| Crystal | Case | Functional | Remark | WF [eV] |
|---|---|---|---|---|
| WMoTe4 | sheet | DFT-r2SCAN | - | 4.54 |
| MoReSe4 | 2D slab | DFT-r2SCAN | - | 4.42 |
| WVS2Se2 | 2D slab | DFT-PBEsol | doubtful | 5.77 |
| CuS | 2D slab | DFT-PBE | - | 5.77 |